First-principles data

We ran DFT (LDA) on AlMo3 (Immm, orthorhombic) and found that its density of states within about 0.2 eV of the Fermi level is 0.734 states/eV per atom and its mean Fermi velocity is 3.878 10⁵ m/s.